First-principles data

- Ga2Al2TeSeS2 (Pm): rev-vdW-DF2 ΔE_mix vs. P3m1 GaAlTeS and P3m1 GaAlSeS 1.860 meV per atom
- Pd4AuCu (P4/mmm): PBEsol volume per atom 14 Å^3/atom
- CaO6RuSr2 (P21/c), Bi(Ru), 1-in-4 replacement: r2SCAN+D3(BJ) DOS within ~0.4 eV of EF 0.267 states/eV per atom, degree of spin polarisation around EF 95.24 %, total magnetization of the cell 5 μB, maximum local spin moment 1.016 μB
- NiPdY4 (C2/c), (0 0 1)-oriented surface, 7.7 Å thin film: GAM (remark: doubtful: it includes the strain energy of another functional's geometry) specific surface energy 1.2 J/m^2
- BMg2 (C2/m): r2SCAN volume per atom 16 Å^3/atom
- MnPt2Se6, P(Se) (next to 1 Mn and 2 Pt) in a sheet, 1-in-18 replacement: r2SCAN a-axis lattice constant 3.662 Å, b-axis length 19.03 Å, distance between the outermost atomic planes 2.816 Å, average bond length at the dopant site (3 nearest neighbors) 2.348 Å, change in the in-plane area per atom 0.369 %
- Ba3Ge2Mg (Ibam): r2SCAN (remark: doubtful: the gap is so narrow that the bands may be inverted) directional harmonic mean hole mass ⟨1/mh*⟩⁻¹ 0.416 m0
- CSi4 (R-3m), (11-20)-oriented surface, 7.0 Å thin film: PBEsol (remark: doubtful) DOS within ~0.2 eV of EF 0.376 states/eV per atom
- Br4InK3 (I4/mmm), (1 0 0)-oriented surface, 9.8 Å thin film: PBEsol calculated energy gap 2.6 eV
- Ta2Pd (Fmmm), (001) surface, 12.8 Å film: r2SCAN+SOC (remark: doubtful: it includes the strain energy of another functional's geometry) specific surface energy 3.5 J/m^2
- Cu6PdPt5 (P2/m), Co(Pt) (next to 8 Cu and 4 Pt), 1-in-10 replacement: GAM (remark: doubtful: it includes the strain energy of another functional's geometry) ΔE_sub 0.8 eV
- Mg2RuIn (P63/mmc), Cd substituting for In, 1 in 8: r2SCAN DOS within ~0.4 eV of EF 0.506 states/eV per atom